Calculated properties

1. Ac<sub>2</sub>MgH<sub>8</sub> (Imm2, orthorhombic): r²SCAN formation energy -0.53 eV per atom
2. Sr<sub>2</sub>PbBiP (P2<sub>1</sub>/m, monoclinic): r²SCAN+rVV10 formation energy -0.87 eV per atom
3. CuPuF<sub>5</sub> (C2/c, monoclinic): r²SCAN sizes of spin moments (with spin-orbit coupling, Cu) 0.52 μB, sizes of spin moments (with spin-orbit coupling, Pu) 3.89 μB, net spin moment (with spin-orbit coupling) 3.86 μB per formula unit
4. Mg3PdAg (Cmcm): r²SCAN interband ε2 (3 eV) 7.3, interband ε2 (5 eV) 2.4
5. CaRh<sub>2</sub>Al<sub>9</sub> (I4<sub>1</sub>/amd, tetragonal): r²SCAN interband ε2 (0.5 eV) 88, interband ε2 (0.75 eV) 57, interband ε2 (1 eV) 35, interband ε2 (1.25 eV) 31, interband ε2 (1.5 eV) 36, interband ε2 (2 eV) 27
6. Mg<sub>15</sub>Cu (P-6m2, hexagonal): r²SCAN states at the Fermi level 0.36 per eV per atom
7. Tl<sub>2</sub>CeScSe<sub>4</sub> (P2/m, monoclinic): r²SCAN+rVV10 magnetisation 0.051 T
8. magnesium hexafluorostannate (Fm-3m, cubic): r²SCAN shifted to the HSE06 gap refractive index at long wavelengths 1.36, electronic permittivity 1.85, refractive index at 589 nm 1.37, Abbe number 96, onset of direct absorption at 1 per μm 8.26 eV, theoretical onset above band gap 0.68 eV